1. wurtzite AlAs [P63mc], -3.6% uniaxial strain along [11-20]: PBEsol energy relative to the unstrained cell 10.46 meV/atom, uniaxial stress, positive in tension -4.087 GPa
2. WMoS4 [R3m], +3% uniaxial strain along [11-20], other dimensions held: SevenNet-l3i5+D3(BJ) (machine-learned potential) energy relative to the unstrained cell 8.900 meV/atom, uniaxial stress, positive in tension 5.410 GPa